First-principles data

Formula, Case, Theory, Result
transition state 1 in the aqueous-phase Sn–O scission of the SnO2 model cluster Sn(OH)F2-OSn(OH)3 by HF, "3 further explicit waters, etchant at 1 mol/L, a path on which the metal first binds the new group; at this point: Sn-F forms", B3LYP-D4/C-PCM, r(Sn–O_leaving) 2.057 angstrom; imaginary frequency (absolute value) 59 cm-1; Sn-F distance (forming bond) 3.473 angstrom; attack angle relative to the bond to the leaving group 67 °
the third intermediate in the aqueous cleavage of the Sn-O bond of Sn(CH3)2(OH)-OSn(OH)2CH3 (a cluster model of a tin-oxo resist) by HF2⁻, "3 further explicit waters, etchant at 1 mol/L, a path on which the metal first binds the new group; at this point: with the bond whole and a new group other than water on the metal", B3LYP-D4/C-PCM, r(Sn–O_leaving) 2.070 angstrom